Computed values

1. clean Ta(110), surface Ta atom (bonded to 10 Ta, and to O of the adsorbate; 0.1 Å above the adsorbate-free surface's top heavy atom; one of 3 alike) beside adsorbed atomic O, areal coverage of 0.81 per square nanometer: r2SCAN+rVV10 smallest bond length d(Ta–Ta) 2.81 angstrom, longest Ta–Ta bond length 3.33 angstrom, length of the Ta-O bond to the adsorbed species 2.03 angstrom